First-principles data

Formula; Symmetry; Case; Theory; Remark; Result
TaAl3; I4/mmm; D022 structure, under a constant hydrostatic pressure of 8 GPa, in tension along [100], other stresses relaxed, stress and strain counted from the hydrostatic state; r2SCAN meta-GGA; past the first instability in r2SCAN; "enthalpy per atom at 13.8% tensile strain relative to zero strain 188.6 meV per atom; enthalpy per atom at 14.5% tensile strain relative to zero strain 205.6 meV per atom; enthalpy per atom at 15% tensile strain relative to zero strain 217.7 meV per atom; enthalpy per atom at 15.3% tensile strain relative to zero strain 224.8 meV per atom; enthalpy per atom at 15.6% tensile strain relative to zero strain 231.7 meV per atom; enthalpy per atom at 16.2% tensile strain relative to zero strain 230.1 meV per atom"
platinum dialuminide (PtAl2); Fm-3m, no. 225; fluorite structure, [100] tension at a constant hydrostatic pressure of 8 GPa, other stress components relaxed, stress and strain relative to the hydrostatic state; r2SCAN meta-GGA; past the first instability in r2SCAN; "enthalpy per atom at 10% tensile strain relative to zero strain 43.6 meV per atom; enthalpy per atom at 12.5% tensile strain relative to zero strain 65.2 meV per atom; enthalpy per atom at 15% tensile strain relative to zero strain 90.8 meV per atom; enthalpy per atom at 17.5% tensile strain relative to zero strain 120.8 meV per atom; enthalpy per atom at 20% tensile strain relative to zero strain 155.3 meV per atom; enthalpy per atom at 22.5% tensile strain relative to zero strain 195.3 meV per atom"
CoAl; Pm-3m; under a constant hydrostatic pressure of 4 GPa, in tension along [111], other stresses relaxed, stress and strain counted from the hydrostatic state; r2SCAN meta-GGA; run without spin, though a magnetic state lies lower at the highest stress; "enthalpy per atom at 30% tensile strain relative to zero strain 536.4 meV per atom; enthalpy per atom at 32.5% tensile strain relative to zero strain 590.7 meV per atom"